Calculated properties

[ωB97M-V/SMD//B3LYP-D4] aqueous oxidation of the Si-Si bond of Si(OH)-Si at a corner of a ten-atom cage cut from silicon and capped with H, as on a (111) face (a cluster model of silicon) by H2O2, 3 additional explicit water molecules, 1 M etchant, stepwise oxidation (remark: this method missed its lab check): Gibbs energy of the reactant complex relative to the separated reactants (25 °C) = 17.5 kJ/mol, Gibbs energy of the first intermediate relative to the separated reactants (adduct, 25 °C) = 81.4 kJ/mol, Gibbs energy of the second transition state relative to the separated reactants (H transfer, 25 °C) = 90.8 kJ/mol, Gibbs energy of the second intermediate relative to the separated reactants (adduct, 25 °C) = 71.8 kJ/mol, Gibbs energy of the third transition state relative to the separated reactants (Si-O forms, Si-Si breaks, O-O breaks and 2 H transfers, 25 °C) = 92.4 kJ/mol, Gibbs energy of the product complex relative to the separated reactants (25 °C) = -483.5 kJ/mol
[ωB97M-V/SMD//B3LYP-D4] cleavage of the Si–C bond in Si(OH)₂F-CH₃, a molecular model of low-k organosilicate glass, by the OH⁻ ion in water, 3 added explicit waters, c(etchant) = 1 mol/L, along the associative path (remark: this method missed its lab check): Gibbs energy of the reactant complex relative to the separated reactants (25 °C) = -13.6 kJ/mol, Gibbs energy of the first transition state relative to the separated reactants (Si-O forms and H transfer, 25 °C) = 37.3 kJ/mol, Gibbs energy of the intermediate relative to the separated reactants (adduct, 25 °C) = 2.1 kJ/mol, Gibbs energy of the second transition state relative to the separated reactants (Si-C breaks and 2 H transfers, 25 °C) = 121.6 kJ/mol, Gibbs energy of the product complex relative to the separated reactants (25 °C) = -106.5 kJ/mol
[LC-ωPBE-D3(BJ)/SMD//B3LYP-D4] aqueous cleavage of the Sn-O bond of Sn(OH)3-OSn(OH)2CH3 (a cluster model of a tin-oxo resist) by F⁻, 3 additional explicit H₂O, etchant at 1 mol L⁻¹, path starting with binding of the new group at the metal center (remark: this method missed its lab check; includes the metal's uptake of water; the metal may hold too few waters; forms with a further bridge, which can be much lower, were left out): Gibbs energy of the reactant complex relative to the separated reactants (25 °C) = -13.8 kJ/mol, Gibbs energy of the first transition state relative to the separated reactants (Sn-F forms and H transfer, 25 °C) = -0.3 kJ/mol, Gibbs energy of the intermediate relative to the separated reactants (with the bond whole and a new group other than water on the metal, 25 °C) = -59.2 kJ/mol, Gibbs energy of the second transition state relative to the separated reactants (Sn-O breaks, 25 °C) = -9.7 kJ/mol, Gibbs energy of the product complex relative to the separated reactants (25 °C) = -25.4 kJ/mol
[LC-ωPBE-D3(BJ)/SMD//B3LYP-D4] reaction of the OH⁻ anion with GeH(OH)₂–SiH₃ (model compound for SiGe) that cleaves the Ge–Si linkage in water, 3 added explicit waters, c(etchant) = 1 mol/L, along the associative path (remark: this method missed its lab check): Gibbs energy of the reactant complex relative to the separated reactants (25 °C) = 21.2 kJ/mol, Gibbs energy of the first transition state relative to the separated reactants (Ge-O forms and H transfer, 25 °C) = 35.4 kJ/mol, Gibbs energy of the first intermediate relative to the separated reactants (adduct, 25 °C) = 33.1 kJ/mol, Gibbs energy of the second transition state relative to the separated reactants (Ge-Si breaks, 25 °C) = 97.9 kJ/mol, Gibbs energy of the second intermediate relative to the separated reactants (with the bond broken and a new group on the center, 25 °C) = 86.2 kJ/mol, Gibbs energy of the third transition state relative to the separated reactants (H transfer, 25 °C) = 92.8 kJ/mol
[ωB97M-V/C-PCM//B3LYP-D4] aqueous SiH₂(SiH₃)-H + HF₂⁻ reaction (Si-H cleavage, Si cluster model), 3 added explicit waters, c(etchant) = 1 mol/L, along the associative path (remark: this method missed its lab check): Gibbs energy of the reactant complex relative to the separated reactants (25 °C) = 34.6 kJ/mol, Gibbs energy of the first transition state relative to the separated reactants (Si-F forms and 2 H transfers, 25 °C) = 70.6 kJ/mol, Gibbs energy of the intermediate relative to the separated reactants (adduct, 25 °C) = 63.2 kJ/mol, Gibbs energy of the second transition state relative to the separated reactants (Si-H breaks and H transfer, 25 °C) = 75.9 kJ/mol, Gibbs energy of the product complex relative to the separated reactants (25 °C) = -56.3 kJ/mol
[LC-ωPBE-D3(BJ)/SMD//B3LYP-D4] cleavage of the Si–C bond in Si(OSiH₃)₂(OH)-CH₃, a molecular model of low-k organosilicate glass, by the HF₂⁻ ion in water, 3 added explicit waters, c(etchant) = 1 mol/L, along the associative path (remark: this method missed its lab check): Gibbs energy of the reactant complex relative to the separated reactants (25 °C) = 27.6 kJ/mol, Gibbs energy of the first transition state relative to the separated reactants (Si-F forms and H transfer, 25 °C) = 87.3 kJ/mol, Gibbs energy of the intermediate relative to the separated reactants (adduct, 25 °C) = 59.2 kJ/mol, Gibbs energy of the second transition state relative to the separated reactants (Si-C breaks and H transfer, 25 °C) = 166.0 kJ/mol, Gibbs energy of the product complex relative to the separated reactants (25 °C) = -68.4 kJ/mol
[r2SCAN-D4/SMD//B3LYP-D4] aqueous SiH(SiH₃)₂-H + HF₂⁻ reaction (Si-H cleavage, Si cluster model), 3 added explicit waters, c(etchant) = 1 mol/L, along the associative path (remark: this method missed its lab check): Gibbs energy of the reactant complex relative to the separated reactants (25 °C) = 29.4 kJ/mol, Gibbs energy of the first transition state relative to the separated reactants (Si-F forms and 2 H transfers, 25 °C) = 65.6 kJ/mol, Gibbs energy of the intermediate relative to the separated reactants (adduct, 25 °C) = 60.7 kJ/mol, Gibbs energy of the second transition state relative to the separated reactants (Si-H breaks and H transfer, 25 °C) = 67.4 kJ/mol, Gibbs energy of the product complex relative to the separated reactants (25 °C) = -37.8 kJ/mol
[PBE0-D3(BJ)/SMD//B3LYP-D4] Zr-N bond breaking by aqueous HCl etchant on surface-oxidized Zr nitride (surface cluster model Zr(OH)₃-NH₂), 3 more waters included explicitly, 1 mol dm⁻³ etchant with its components already associated, metal first takes up the new ligand (remark: this method missed its lab check; includes the metal's uptake of water; the metal may hold too few waters): Gibbs energy of the reactant complex relative to the separated reactants (25 °C) = -124.4 kJ/mol, Gibbs energy of the first transition state relative to the separated reactants (Zr-Cl forms, 25 °C) = -85.4 kJ/mol, Gibbs energy of the intermediate relative to the separated reactants (with the bond whole and a new group other than water on the metal, 25 °C) = -122.9 kJ/mol, Gibbs energy of the second transition state relative to the separated reactants (Zr-N breaks, 25 °C) = -72.6 kJ/mol, Gibbs energy of the product complex relative to the separated reactants (25 °C) = -116.8 kJ/mol
[PBE0-D3(BJ)/SMD//B3LYP-D4] Ge–H bond-breaking reaction of Ge(SiH₃)₂(OH)–H, a cluster model for SiGe, with OH⁻(aq), 3 added explicit waters, c(etchant) = 1 mol/L, along the associative path (remark: this method missed its lab check): Gibbs energy of the reactant complex relative to the separated reactants (25 °C) = 7.0 kJ/mol, Gibbs energy of the first transition state relative to the separated reactants (Ge-O forms and H transfer, 25 °C) = 36.1 kJ/mol, Gibbs energy of the first intermediate relative to the separated reactants (adduct, 25 °C) = 36.3 kJ/mol, Gibbs energy of the second intermediate relative to the separated reactants (with the bond broken and a new group on the center, 25 °C) = 88.9 kJ/mol, Gibbs energy of the third transition state relative to the separated reactants (H transfer, 25 °C) = 87.4 kJ/mol, Gibbs energy of the product complex relative to the separated reactants (25 °C) = 9.8 kJ/mol
[PBE0-D3(BJ)/SMD//B3LYP-D4] the aqueous cleavage of the In-As bond of InCl2(H2O)-AsH2 (a cluster model of InAs) by acid hydrolysis with H3O⁺, 3 further explicit waters, etchant at 1 mol/L, hydrolysis (remark: this method missed its lab check; includes the metal's uptake of water; the metal may hold too few waters): Gibbs energy of the reactant complex relative to the separated reactants (25 °C) = 23.8 kJ/mol, Gibbs energy of the first transition state relative to the separated reactants (H transfer, 25 °C) = 64.3 kJ/mol, Gibbs energy of the intermediate relative to the separated reactants (with the bond whole and no new group other than water on the metal, 25 °C) = 30.2 kJ/mol, Gibbs energy of the product complex relative to the separated reactants (25 °C) = 38.1 kJ/mol
[PBE0-D3(BJ)/SMD//B3LYP-D4] reaction of the OH⁻ anion with Si(OH)₃–OSi(OH)₃ (model compound for SiO₂) that cleaves the Si–O linkage in water, 2 added explicit waters, c(etchant) = 1 mol/L, along the associative path (remark: this method missed its lab check): Gibbs energy of the reactant complex relative to the separated reactants (25 °C) = -42.7 kJ/mol, Gibbs energy of the first transition state relative to the separated reactants (Si-O forms and H transfer, 25 °C) = 5.3 kJ/mol, Gibbs energy of the intermediate relative to the separated reactants (adduct, 25 °C) = -9.4 kJ/mol, Gibbs energy of the second transition state relative to the separated reactants (Si-O breaks, 25 °C) = 5.4 kJ/mol, Gibbs energy of the product complex relative to the separated reactants (25 °C) = -34.3 kJ/mol
[PBE0-D3(BJ)/SMD//B3LYP-D4] oxidation of the Si–Si bond in the silicon cluster model SiH(OH)₂-SiH₃ by HO₂⁻ in aqueous solution, 3 additional explicit water molecules, 1 M etchant, stepwise oxidation (remark: this method missed its lab check): Gibbs energy of the reactant complex relative to the separated reactants (25 °C) = -19.2 kJ/mol, Gibbs energy of the first transition state relative to the separated reactants (Si-O forms, 25 °C) = 16.6 kJ/mol, Gibbs energy of the intermediate relative to the separated reactants (adduct, 25 °C) = -2.0 kJ/mol, Gibbs energy of the second transition state relative to the separated reactants (Si-O forms, Si-Si breaks, O-O breaks and H transfer, 25 °C) = 9.5 kJ/mol, Gibbs energy of the product complex relative to the separated reactants (25 °C) = -535.7 kJ/mol
[ωB97M-V/SMD//B3LYP-D4] aqueous SiH₃-NHSiH₃ + H2O reaction assisted by H₃PO₄ (Si–N cleavage, cluster model of hydrogen-rich nitride or polysilazane), 3 added explicit waters, c(etchant) = 1 mol/L, along the associative path (remark: this method missed its lab check): Gibbs energy of the reactant complex relative to the separated reactants (25 °C) = 37.1 kJ/mol, Gibbs energy of the first transition state relative to the separated reactants (Si-O forms, 25 °C) = 50.3 kJ/mol, Gibbs energy of the intermediate relative to the separated reactants (adduct, 25 °C) = 27.9 kJ/mol, Gibbs energy of the product complex relative to the separated reactants (25 °C) = -14.9 kJ/mol
[LC-ωPBE-D3(BJ)/SMD//B3LYP-D4] reaction of the HF₂⁻ anion with Si(OH)₃–N(CH₃)₂ (model compound for SiCN) that cleaves the Si–N linkage in water, 3 added explicit waters, c(etchant) = 1 mol/L, along the associative path (remark: this method missed its lab check): Gibbs energy of the reactant complex relative to the separated reactants (25 °C) = -8.3 kJ/mol, Gibbs energy of the first transition state relative to the separated reactants (Si-F forms, 25 °C) = 21.1 kJ/mol, Gibbs energy of the intermediate relative to the separated reactants (adduct, 25 °C) = -38.3 kJ/mol, Gibbs energy of the second transition state relative to the separated reactants (Si-N breaks and H transfer, 25 °C) = -26.0 kJ/mol, Gibbs energy of the product complex relative to the separated reactants (25 °C) = -67.0 kJ/mol
[r2SCAN-D4/SMD//B3LYP-D4] the aqueous cleavage of the Si-N bond of Si(NH2)(OH)2-NH2 (a cluster model of silicon nitride) by F⁻, 3 further explicit waters, etchant at 1 mol/L, associative path (remark: this method missed its lab check): Gibbs energy of the reactant complex relative to the separated reactants (25 °C) = 9.4 kJ/mol, Gibbs energy of the first transition state relative to the separated reactants (Si-F forms, 25 °C) = 52.3 kJ/mol, Gibbs energy of the first intermediate relative to the separated reactants (adduct, 25 °C) = 29.7 kJ/mol, Gibbs energy of the second transition state relative to the separated reactants (H transfer, 25 °C) = 30.9 kJ/mol, Gibbs energy of the second intermediate relative to the separated reactants (adduct, 25 °C) = 19.5 kJ/mol, Gibbs energy of the third intermediate relative to the separated reactants (adduct, 25 °C) = 15.2 kJ/mol
[PBE0-D3(BJ)/SMD//B3LYP-D4] hydrolytic cleavage of the Si-Si bond of Si(SiH₃)₂(OH)-SiH₃ in liquid water (cluster model for Si), 1 further explicit water, in pure water, direct path with no adduct (remark: this method missed its lab check): Gibbs energy of the reactant complex relative to the separated reactants (25 °C) = 8.2 kJ/mol, Gibbs energy of the transition state relative to the separated reactants (Si-O forms, Si-Si breaks and H transfer, 25 °C) = 129.6 kJ/mol, Gibbs energy of the product complex relative to the separated reactants (25 °C) = -50.7 kJ/mol
[r2SCAN-D4/SMD//B3LYP-D4] Si–O scission (cluster: Si(OSiH₃)₂(CH₃)-OSiH₃, model for: low-k OSG, etchant: H₂SO₄, solvent: water), associative mechanism, 3 additional explicit waters, preformed etchant complex at 1 mol/L (remark: this method missed its lab check): Gibbs energy of the reactant complex relative to the separated reactants (25 °C) = 32.5 kJ/mol, Gibbs energy of the first transition state relative to the separated reactants (Si-O forms and H transfer, 25 °C) = 87.8 kJ/mol, Gibbs energy of the intermediate relative to the separated reactants (adduct, 25 °C) = 83.6 kJ/mol, Gibbs energy of the second transition state relative to the separated reactants (Si-O breaks and H transfer, 25 °C) = 84.2 kJ/mol, Gibbs energy of the product complex relative to the separated reactants (25 °C) = 32.9 kJ/mol
[ωB97M-V/C-PCM//B3LYP-D4] aqueous Si-N scission of Si(NHSiH₃)₃-NH₂ (SiN cluster model) by 2 HF, associative mechanism, 3 additional explicit waters, preformed etchant complex at 1 mol/L (remark: this method missed its lab check): Gibbs energy of the reactant complex relative to the separated reactants (25 °C) = -10.0 kJ/mol, Gibbs energy of the first transition state relative to the separated reactants (Si-F forms, 25 °C) = 28.1 kJ/mol, Gibbs energy of the intermediate relative to the separated reactants (adduct, 25 °C) = -28.1 kJ/mol, Gibbs energy of the second transition state relative to the separated reactants (Si-N breaks, 25 °C) = -16.0 kJ/mol, Gibbs energy of the product complex relative to the separated reactants (25 °C) = -87.3 kJ/mol
[ωB97M-V/C-PCM//B3LYP-D4] aqueous cleavage of the Si-O bond of Si(C3H7)(OH)2-OSiH3 (a cluster model of a low-k film or a silane's monolayer) by acid hydrolysis with H3O⁺, 3 added explicit waters, c(etchant) = 1 mol/L, along the associative path (remark: this method missed its lab check; probably too high, as the hydronium must stay beside the bond): Gibbs energy of the reactant complex relative to the separated reactants (25 °C) = 33.7 kJ/mol, Gibbs energy of the intermediate relative to the separated reactants (adduct, 25 °C) = 89.4 kJ/mol, Gibbs energy of the second transition state relative to the separated reactants (Si-O breaks and H transfer, 25 °C) = 89.2 kJ/mol, Gibbs energy of the product complex relative to the separated reactants (25 °C) = 51.4 kJ/mol
[DLPNO-CCSD(T)/CBS//B3LYP-D4 plus ωB97M-V/SMD solvation] Si–Si bond scission by HF₂⁻ in water for the silicon model cluster Si(SiH₃)F₂–SiH₃, 3 added explicit waters, c(etchant) = 1 mol/L, along the associative path (remark: this method missed its lab check): Gibbs energy of the reactant complex relative to the separated reactants (25 °C) = 24.1 kJ/mol, Gibbs energy of the first intermediate relative to the separated reactants (adduct, 25 °C) = 6.3 kJ/mol, Gibbs energy of the second transition state relative to the separated reactants (Si-F forms and H transfer, 25 °C) = 47.5 kJ/mol, Gibbs energy of the second intermediate relative to the separated reactants (adduct, 25 °C) = 37.6 kJ/mol, Gibbs energy of the third transition state relative to the separated reactants (Si-Si breaks, 25 °C) = 72.8 kJ/mol, Gibbs energy of the third intermediate relative to the separated reactants (with the bond broken and a new group on the center, 25 °C) = 37.8 kJ/mol
[DLPNO-CCSD(T)/CBS//B3LYP-D4 plus ωB97M-V/SMD solvation] reaction of Si(OH)₃-NHSiH₃ (SiN cluster model) with liquid water to break the Si-N bond, microsolvated by 3 additional waters, in pure water, associative channel (remark: this method missed its lab check): Gibbs energy of the reactant complex relative to the separated reactants (25 °C) = 16.1 kJ/mol, Gibbs energy of the first transition state relative to the separated reactants (Si-O forms and 2 H transfers, 25 °C) = 98.4 kJ/mol, Gibbs energy of the intermediate relative to the separated reactants (adduct, 25 °C) = 30.3 kJ/mol, Gibbs energy of the product complex relative to the separated reactants (25 °C) = -16.4 kJ/mol
[ωB97M-V/SMD//B3LYP-D4] oxidation of the Ge–Si bond in SiGe (modeled by the cluster Ge(SiH₃)(OH)₂-SiH₃) by H₂O₂ combined with HF in aqueous solution, 1 mol dm⁻³ preassociated etchant, 3 further water molecules treated explicitly, oxidation in more than one elementary step (remark: this method missed its lab check): Gibbs energy of the reactant complex relative to the separated reactants (25 °C) = 19.3 kJ/mol, Gibbs energy of the first transition state relative to the separated reactants (Ge-F forms and 2 H transfers, 25 °C) = 40.7 kJ/mol, Gibbs energy of the first intermediate relative to the separated reactants (adduct, 25 °C) = 37.7 kJ/mol, Gibbs energy of the second transition state relative to the separated reactants (Si-F forms and Ge-F breaks, 25 °C) = 57.3 kJ/mol, Gibbs energy of the second intermediate relative to the separated reactants (with the bond whole, 25 °C) = 46.7 kJ/mol, Gibbs energy of the third transition state relative to the separated reactants (Ge-Si breaks and H transfer, 25 °C) = 60.5 kJ/mol
[r2SCAN-D4/SMD//B3LYP-D4] aqueous cleavage of the Ga-O bond of Ga(OH)2(H2O)-OZn(OH)(H2O)2 (a cluster model of an oxide of In, Ga, Zn or Sn, such as IGZO or ITO) by F⁻, 3 additional explicit H₂O, etchant at 1 mol L⁻¹, path starting with binding of the new group at the metal center (remark: this method missed its lab check; includes the metal's uptake of water; the metal may hold too few waters; forms with a further bridge, which can be much lower, were left out): Gibbs energy of the reactant complex relative to the separated reactants (25 °C) = -9.3 kJ/mol, Gibbs energy of the first transition state relative to the separated reactants (Ga-F forms, 25 °C) = 14.8 kJ/mol, Gibbs energy of the intermediate relative to the separated reactants (with the bond whole and a new group other than water on the metal, 25 °C) = -10.9 kJ/mol, Gibbs energy of the second transition state relative to the separated reactants (Ga-O breaks, 25 °C) = 15.0 kJ/mol, Gibbs energy of the product complex relative to the separated reactants (25 °C) = 8.0 kJ/mol
[PBE0-D3(BJ)/SMD//B3LYP-D4] reaction of the OH⁻ anion with Ge(OH)₃–SiH₃ (model compound for SiGe) that cleaves the Ge–Si linkage in water, 3 added explicit waters, c(etchant) = 1 mol/L, along the associative path (remark: this method missed its lab check): Gibbs energy of the reactant complex relative to the separated reactants (25 °C) = 5.9 kJ/mol, Gibbs energy of the first transition state relative to the separated reactants (Ge-O forms, 25 °C) = 29.1 kJ/mol, Gibbs energy of the first intermediate relative to the separated reactants (adduct, 25 °C) = 17.8 kJ/mol, Gibbs energy of the second transition state relative to the separated reactants (Ge-Si breaks, 25 °C) = 78.0 kJ/mol, Gibbs energy of the second intermediate relative to the separated reactants (with the bond broken and a new group on the center, 25 °C) = 73.5 kJ/mol, Gibbs energy of the third transition state relative to the separated reactants (H transfer, 25 °C) = 77.8 kJ/mol
[ωB97M-V/SMD//B3LYP-D4] aqueous cleavage of the Si-C bond of Si(OH)3-CH=CH2 (a cluster model of a low-k film, as made or after a plasma) by water, in neat water with 3 additional explicit waters, direct route without adduct formation (remark: this method missed its lab check): Gibbs energy of the reactant complex relative to the separated reactants (25 °C) = 14.6 kJ/mol, Gibbs energy of the transition state relative to the separated reactants (Si-O forms, Si-C breaks and 4 H transfers, 25 °C) = 166.1 kJ/mol, Gibbs energy of the product complex relative to the separated reactants (25 °C) = -77.1 kJ/mol
[DLPNO-CCSD(T)/CBS//B3LYP-D4 plus ωB97M-V/SMD solvation] the aqueous cleavage of the Si-O bond of Si(OSiH3)2F-OSiH3 (a cluster model of SiO2) by HF2⁻, 3 further explicit waters, etchant at 1 mol/L, associative path (remark: this method missed its lab check): Gibbs energy of the reactant complex relative to the separated reactants (25 °C) = 25.9 kJ/mol, Gibbs energy of the first transition state relative to the separated reactants (Si-F forms, 25 °C) = 47.3 kJ/mol, Gibbs energy of the first intermediate relative to the separated reactants (adduct, 25 °C) = 21.2 kJ/mol, Gibbs energy of the second transition state relative to the separated reactants (Si-F forms and 3 H transfers, 25 °C) = 61.5 kJ/mol, Gibbs energy of the second intermediate relative to the separated reactants (adduct, 25 °C) = 29.5 kJ/mol, Gibbs energy of the third transition state relative to the separated reactants (Si-O breaks, 25 °C) = 28.9 kJ/mol
[ωB97M-V/SMD//B3LYP-D4] cleavage of the Ga–Sb bond by HBr in water for the Ga(OH)₂(H₂O)-SbH₂ cluster model of GaSb, 3 additional explicit water molecules, 1 M preassociated etchant, direct pathway without adduct formation (remark: this method missed its lab check; includes the metal's uptake of water; the metal may hold too few waters): Gibbs energy of the reactant complex relative to the separated reactants (25 °C) = -33.4 kJ/mol, Gibbs energy of the first transition state relative to the separated reactants (H transfer, 25 °C) = 61.2 kJ/mol, Gibbs energy of the intermediate relative to the separated reactants (with the bond whole and no new group other than water on the metal, 25 °C) = 27.6 kJ/mol, Gibbs energy of the second transition state relative to the separated reactants (Ga-Br forms and Ga-Sb breaks, 25 °C) = 40.0 kJ/mol, Gibbs energy of the product complex relative to the separated reactants (25 °C) = -15.2 kJ/mol
[ωB97M-V/SMD//B3LYP-D4] aqueous cleavage of the Si-O bond of Si(OSi(OH)3)2F-OSi(OH)3 (a cluster model of SiO2) by HF with H3O⁺, associative mechanism, 3 additional explicit waters, preformed etchant complex at 1 mol/L (remark: this method missed its lab check): Gibbs energy of the reactant complex relative to the separated reactants (25 °C) = 20.4 kJ/mol, Gibbs energy of the first transition state relative to the separated reactants (Si-F forms and H transfer, 25 °C) = 67.8 kJ/mol, Gibbs energy of the intermediate relative to the separated reactants (adduct, 25 °C) = 56.2 kJ/mol, Gibbs energy of the product complex relative to the separated reactants (25 °C) = 19.9 kJ/mol
[ωB97M-V/SMD//B3LYP-D4] acid hydrolysis of the Ga–O bond in the Ga₂O₃ cluster model Ga(OH)F(H₂O)-OGa(OH)₂(H₂O) by aqueous H₃O⁺, explicit solvation by 3 extra waters, 1 molar etchant, hydrolytic mechanism (remark: this method missed its lab check; includes the metal's uptake of water; the metal may hold too few waters; forms with a further bridge, which can be much lower, were left out): Gibbs energy of the reactant complex relative to the separated reactants (25 °C) = -9.1 kJ/mol, Gibbs energy of the transition state relative to the separated reactants (Ga-O breaks, 25 °C) = 27.3 kJ/mol, Gibbs energy of the product complex relative to the separated reactants (25 °C) = -0.2 kJ/mol
[PBE0-D3(BJ)/SMD//B3LYP-D4] HF-promoted aqueous-phase hydrolysis of the Si-O linkage in the Si(OSiH₃)F₂-OSiH₃ cluster representing SiO₂, 3 added explicit waters, c(etchant) = 1 mol/L, along the associative path (remark: this method missed its lab check): Gibbs energy of the reactant complex relative to the separated reactants (25 °C) = 38.3 kJ/mol, Gibbs energy of the first transition state relative to the separated reactants (Si-O forms, 25 °C) = 54.4 kJ/mol, Gibbs energy of the first intermediate relative to the separated reactants (adduct, 25 °C) = 42.6 kJ/mol, Gibbs energy of the second transition state relative to the separated reactants (2 H transfers, 25 °C) = 63.5 kJ/mol, Gibbs energy of the second intermediate relative to the separated reactants (adduct, 25 °C) = 44.0 kJ/mol, Gibbs energy of the third intermediate relative to the separated reactants (adduct, 25 °C) = 61.0 kJ/mol
[LC-ωPBE-D3(BJ)/SMD//B3LYP-D4] aqueous cleavage of the Si-O bond of Si(OH)2-O in the ring Si(OH)2O(SiH2O)2 (a cluster model of strained SiO2) by F⁻, 3 added explicit waters, c(etchant) = 1 mol/L, along the associative path (remark: this method missed its lab check): Gibbs energy of the reactant complex relative to the separated reactants (25 °C) = 20.6 kJ/mol, Gibbs energy of the first transition state relative to the separated reactants (Si-F forms, 25 °C) = 44.2 kJ/mol, Gibbs energy of the intermediate relative to the separated reactants (adduct, 25 °C) = 25.5 kJ/mol, Gibbs energy of the second transition state relative to the separated reactants (Si-O breaks, 25 °C) = 54.7 kJ/mol, Gibbs energy of the product complex relative to the separated reactants (25 °C) = 24.0 kJ/mol
[ωB97M-V/C-PCM//B3LYP-D4] Si-Si bond cleavage in Si(SiH₃)(OH)F-SiH₃ (a cluster model of silicon) by F⁻ in aqueous solution, 3 added explicit waters, c(etchant) = 1 mol/L, along the associative path (remark: this method missed its lab check): Gibbs energy of the reactant complex relative to the separated reactants (25 °C) = 16.1 kJ/mol, Gibbs energy of the first intermediate relative to the separated reactants (adduct, 25 °C) = -3.1 kJ/mol, Gibbs energy of the second transition state relative to the separated reactants (Si-Si breaks, 25 °C) = 35.1 kJ/mol, Gibbs energy of the second intermediate relative to the separated reactants (with the bond broken and a new group on the center, 25 °C) = 24.2 kJ/mol, Gibbs energy of the third transition state relative to the separated reactants (2 H transfers, 25 °C) = 34.3 kJ/mol, Gibbs energy of the product complex relative to the separated reactants (25 °C) = -120.0 kJ/mol